First-principles data

With r2SCAN+rVV10, we obtain for an isolated W adatom on clean m-WO3(001) (non-reacted adsorption configuration) (remark: this method missed its lab check; may include a change of the surface itself; an atom lies within the surface; rests on an intact structure that is metastable against reacting with the surface) a binding energy relative to the free atom (positive = bound) of 6.52 eV.